DFT results

Al2Mg2Se3Te2 in P-3m1, #164, at 300 K by r2SCAN+rVV10 → phonon frequency below which 50% of the heat is carried for a grain size of 100 nm 65 cm^-1, phonon frequency below which 90% of the heat is carried for a grain size of 100 nm 107 cm^-1
Sc6MoO12 in R-3, at 300 K by DFT-r2SCAN → median mean free path of heat-carrying phonons 44 nm, v_median of heat-carrying phonons 4.3 km s⁻¹, thermal-conductivity-weighted median phonon lifetime 7.6 ps